Within PET-OMat-S+D3(BJ) (machine-learned potential), Ag4Hg2Ge2Te3SSe4 (P1) is found to have a highest zone-centre vibration of the computed cell of 313.1 cm⁻¹ and an energy of mixing from Ag2HgGeS2Se2 and Ag2HgGeTe2Se2 in the C2 structure of 8.064 meV/atom.